PBE0-D3(BJ) predicts that gaseous ZnCl2(SMe2) has a dipole moment of 6.18 D, a HOMO energy of -7.82 eV, a calculated HOMO-LUMO gap of 6.96 eV, a zero-point energy of 209.2 kJ/mol, a standard entropy at 298 K of 431 J/(mol K) and a harmonic wavenumber of the strongest infrared band of 441 cm-1.

ωB97M-V without VV10//ωB97X-D3(BJ) predicts that gaseous CuCp2 (name: bis(cyclopentadienyl)copper) has a dipole moment of 0.00 D.

scalar-relativistic r2SCAN predicts that a neutral Ge atom interacting with a neutral Ir atom in vacuum (μ < 0 if Ir is δ−, lowest-energy electronic solution found) has a dipole moment (0.35 Å apart) of -1.54 D, a dipole moment (0.4 Å apart) of -1.22 D, a dipole moment (0.45 Å apart) of -2.65 D, a dipole moment (0.5 Å apart) of -3.40 D, a dipole moment (0.6 Å apart) of -3.06 D and a dipole moment (0.7 Å apart) of -2.45 D.

scalar-relativistic r2SCAN gives a neutral He atom interacting with a neutral Hg atom in vacuum (μ < 0 if Hg is δ−, lowest-energy electronic solution found) a dipole moment (0.1 Å apart) of -0.09 D, a dipole moment (0.125 Å apart) of -0.07 D, a dipole moment (0.15 Å apart) of -0.07 D, a dipole moment (0.2 Å apart) of -0.11 D, a dipole moment (0.25 Å apart) of -0.17 D and a dipole moment (0.3 Å apart) of -0.23 D.

PBE0-D3(BJ) gives gaseous Ag(hfac)(CNMe) (CNMe: methyl isocyanide, hfac: hexafluoroacetylacetonato) a dipole moment of 10.77 D, a HOMO energy of -6.90 eV, a calculated HOMO-LUMO gap of 5.18 eV, a zero-point energy of 298.3 kJ/mol, a standard entropy at 298 K of 604 J/(mol K) and a harmonic wavenumber of the strongest infrared band of 1185 cm-1.

rev-vdW-DF2 gives gaseous CuC5F6HN2, the monomer of Cu3(C5HF6N2)3 (C5HF6N2 has SMILES FC(F)(F)c1cc(C(F)(F)F)[n-]n1) (from the crystal with space group P-1, 2 formula units per primitive cell) a dipole moment of 5.89 D and a lowest harmonic wavenumber of 9 cm-1.

scalar-relativistic r2SCAN gives an isolated pair of neutral P and Nb atoms (lowest electronic state found, positive if the Nb end is positive) a dipole moment (1.1 Å apart) of 1.68 D, a dipole moment (1.2 Å apart) of 1.61 D, a dipole moment (1.3 Å apart) of -1.21 D, a dipole moment (1.4 Å apart) of -0.19 D, a dipole moment (1.5 Å apart) of 0.70 D and a dipole moment (1.6 Å apart) of 1.53 D.

PBE0-D3(BJ) predicts that gaseous [ZnMe(OH)]2 has a dipole moment of 0.08 D, a HOMO energy of -7.24 eV, a calculated HOMO-LUMO gap of 6.52 eV, a zero-point energy of 258.6 kJ/mol, a standard entropy at 298 K of 455 J/(mol K) and a harmonic wavenumber of the strongest infrared band of 804 cm-1.

rev-vdW-DF2 gives gaseous Cu(C5H2F7N2)2 (C5H2F7N2 has SMILES N=C(C(F)=C([NH-])C(F)(F)F)C(F)(F)F) (from the crystal with space group P21/c, 4 formula units per primitive cell) a dipole moment of 0.00 D and a mean Cu-N bond length of 1.942 Å.

scalar-relativistic r2SCAN gives an isolated pair of neutral Ne and Si atoms (lowest electronic state found, positive if the Si end is positive) a dipole moment (1.4 Å apart) of -3.46 D, a dipole moment (1.5 Å apart) of -3.15 D, a dipole moment (1.6 Å apart) of -2.82 D, a dipole moment (1.8 Å apart) of -2.15 D, a dipole moment (2 Å apart) of -1.55 D and a dipole moment (2.2 Å apart) of -1.06 D.

scalar-relativistic r2SCAN predicts that a neutral Sc atom interacting with a neutral Kr atom in vacuum (μ < 0 if Kr is δ−, lowest-energy electronic solution found) has a dipole moment (1.2 Å apart) of 0.27 D, a dipole moment (1.3 Å apart) of -0.50 D, a dipole moment (1.4 Å apart) of -0.46 D, a dipole moment (1.5 Å apart) of -0.17 D, a dipole moment (1.6 Å apart) of 0.27 D and a dipole moment (1.8 Å apart) of 1.41 D.

PBE0-D3(BJ) predicts that gaseous WPhF5 has a dipole moment of 4.13 D, a HOMO energy of -8.04 eV, a calculated HOMO-LUMO gap of 3.90 eV, a zero-point energy of 269.2 kJ/mol, a standard entropy at 298 K of 471 J/(mol K) and a harmonic wavenumber of the strongest infrared band of 693 cm-1.

ωB97X-D3(BJ) predicts that gaseous Ru(cyclo[C(CH2CH2)CHCHCHCH])(dmpd) (dmpd: 2,4-dimethylpentadienyl) has a dipole moment of 0.65 D.

PBE0-D3(BJ) gives gaseous GaF3(NCMe) (NCMe: acetonitrile) a dipole moment of 9.90 D, a HOMO energy of -10.16 eV, a calculated HOMO-LUMO gap of 8.85 eV, a zero-point energy of 140.1 kJ/mol, a standard entropy at 298 K of 403 J/(mol K) and a harmonic wavenumber of the strongest infrared band of 705 cm-1.

PBE0-D3(BJ) gives gaseous Mg(C5Me5)2 a dipole moment of 0.01 D, a HOMO energy of -5.42 eV, a calculated HOMO-LUMO gap of 4.94 eV, a zero-point energy of 1163.3 kJ/mol, a standard entropy at 298 K of 705 J/(mol K) and a harmonic wavenumber of the strongest infrared band of 3031 cm-1.

scalar-relativistic r2SCAN predicts that a neutral Zr atom interacting with a neutral Pb atom in vacuum (μ < 0 if Pb is δ−, lowest-energy electronic solution found) has a dipole moment (2.4 Å apart) of -3.26 D and a dipole moment (2.6 Å apart) of -2.30 D.